## Ca₂BiNbO₆ (C2/m), [010] axis strained uniaxially by -1%
PBEsol results
harmonic mean of the directional hole effective masses: 0.529 m_e
strain energy per atom: 0.746 meV/atom
uniaxial stress σ (positive in tension): -1.532 GPa

## RaAg₂SiS₄ (I222), at the lattice parameters of RaAg₂SiSe₄
mBEEF results
electron effective mass m*: 0.33 m_e

## Sc₂Ir₃PdSi₄ (P4̄m2)
HSE06 results
V/N: 16 Å3/atom

## PbSb2O6 (P-31m)
rMS-RPBEl results
remark: doubtful: it includes the strain energy of another functional's geometry
E_f: -1.3 eV per atom